First-principles data

Within harmonic phonons (r2SCAN+U, with PBEsol+U's Born charges), ErCu3FeTi3O12 (space group R-3, #148) (element: Er) is found to have a lowest optical phonon frequency at Γ from r2SCAN+U (negative if imaginary) of 26 cm-1, a highest Γ-point phonon frequency without LO-TO splitting (r2SCAN+U) of 741 cm-1, a min ωph(q) over cell-doubling q (r2SCAN+U, < 0 if imaginary) of 35 cm-1, a largest imaginary phonon frequency (r2SCAN+U, reported as negative, 0 if none) of 0 cm-1, a highest r2SCAN+U phonon frequency of 763 cm-1 and a ⟨ωph⟩ (r2SCAN+U) of 357 cm-1.

Within harmonic phonons (r2SCAN+U, with PBEsol+U's Born charges), Li3MoO4 (space group Pc, #7) is found to have a lowest optical phonon frequency at Γ from r2SCAN+U (negative if imaginary) of 106 cm-1, a highest Γ-point phonon frequency without LO-TO splitting (r2SCAN+U) of 845 cm-1, a min ωph(q) over cell-doubling q (r2SCAN+U, < 0 if imaginary) of 73 cm-1, a largest imaginary phonon frequency (r2SCAN+U, reported as negative, 0 if none) of 0 cm-1, a highest r2SCAN+U phonon frequency of 874 cm-1 and a ⟨ωph⟩ (r2SCAN+U) of 375 cm-1.